Calculated properties

Crystal, System, Method, Remark, Energy of the transition state relative to the neutral dangling bond alone and HCl in the gas [eV]
"threefold-coordinated Ga atom with one dangling bond and three N neighbours, near the interface between SiO2 and the polar faces of Al0.25Ga0.75N", "0.6 Å into the Al0.25Ga0.75N from interface 1, the metal face, (0001), of Al0.25Ga0.75N against SiO2, total charge 0, reaction: among the atoms of Ga• + HCl, a step that breaks Ga-Cl, Ga-H, Ga-O and Cl-H and forms Al-Cl and O-H", HSE06, one path at one site in one model; a more direct path may be much lower; not checked against measurements, -0.03